[PET-MAD-S 1.6 (machine-learned potential)] Pb2Sn2S3Se [R3m], +1.8% shear strain between [0001] and [1-100]: strain energy = 0.719 meV/atom, shearing stress (τ) = 0.651 GPa
[rigid-ion Morse (force field)] Ti2ZrSnO8 [I-4], +2.4% uniaxial strain along [001]: strain energy = 3.252 meV/atom, uniaxial stress (+ tensile, − compressive) = 3.719 GPa
[MACE-MPA-0 (machine-learned potential)] SnGe3Si8 [P3m1], -1.2% biaxial strain in the (0001) plane: strain energy = 3.295 meV/atom, mean in-plane normal stress in the tension-positive convention = -2.018 GPa
[PBE] Sn₂Ge₃Te₅ [Cm], biaxially strained by +0.8% in the (001) plane: strain energy = 0.799 meV/atom, mean in-plane normal stress in the tension-positive convention = 0.570 GPa
[PET-OMat-S (machine-learned potential)] GeSi₅N₈ [Pm], biaxially strained by +1.6% in the (001) plane: strain energy = 7.218 meV/atom, mean in-plane normal stress in the tension-positive convention = 6.498 GPa
[PBE] ZnNaAs [P4/nmm], biaxially strained by +0.75% in the (001) plane: strain energy = 0.600 meV/atom, mean in-plane normal stress in the tension-positive convention = 0.656 GPa
[PET-OMAD-S (machine-learned potential)] Cd2MgSe3 [P3m1], +4.5% uniaxial strain along [1-100], other dimensions held: strain energy = 12.11 meV/atom, uniaxial stress (+ tensile, − compressive) = 3.111 GPa
[Tersoff (force field)] 6H-SiC, biaxially strained by +2% in the (0001) plane: strain energy = 14.70 meV/atom, mean in-plane normal stress in the tension-positive convention = 10.95 GPa
[PET-OMat-S (machine-learned potential)] CdMgHF₃ [Cmcm], biaxially strained by +1% in the (001) plane: strain energy = 0.830 meV/atom, mean in-plane normal stress in the tension-positive convention = 1.018 GPa
[PBEsol] Hf6CoNi3Si6 [Cm], -1.5% biaxial strain in the (001) plane (remark: doubtful): strain energy = 7.659 meV/atom
[PET-OMat-S (machine-learned potential)] RbCs₂AsBr₆ [Fm3̄m], biaxially strained by +1.5% in the (001) plane: strain energy = 1.828 meV/atom, mean in-plane normal stress in the tension-positive convention = 0.440 GPa
[SevenNet-l3i5 (machine-learned potential)] ZnCdO₂ [P3m1], +1.5% (101̄0) biaxial strain, out-of-plane dimension fixed: strain energy = 5.059 meV/atom, mean in-plane normal stress in the tension-positive convention = 3.585 GPa
[PBEsol] Ni₂PdCo [Pmm2], biaxially strained by -2.4% in the (010) plane (remark: doubtful): strain energy = 17.75 meV/atom
[rigid-ion Morse (force field)] rutile GeO₂, biaxially strained by +0.8% in the (001) plane: strain energy = 1.815 meV/atom, mean in-plane normal stress in the tension-positive convention = 3.802 GPa
[PET-OMat-S (machine-learned potential)] TiZrBa₂O₆ [Amm2], biaxially strained by +3% in the (001) plane: strain energy = 21.32 meV/atom, mean in-plane normal stress in the tension-positive convention = 7.468 GPa
[Stillinger-Weber (force field)] MoWSe₄, 2D slab, +0.8% in-plane biaxial strain: strain energy = 1.781 meV/atom, average in-plane stress (tensile positive) = 1.119 N/m